First-principles data

compound	symmetry	case	theory	remark	nearest-neighbor distance of N at the dislocation core, charge state -1 [angstrom]	Löwdin atomic charge of N at the dislocation core (defect charge state -1) [e]	distance of the lowest-energy site from the dislocation core centre, charge state -1 [angstrom]	excess Voronoi volume of its most stable site in the clean dislocation core, for charge state -1 [%]
C	Fd-3m, no. 227	interstitial N at the Lomer edge dislocation, Burgers vector 1/2⟨110⟩, line along ⟨110⟩, glide plane (001), core structure: 5/7 ring, one defect per 10.1 Å of line	r2SCAN meta-GGA	the crystal between the cell's cores is strongly sheared	1.31	-0.54	0.8	14.1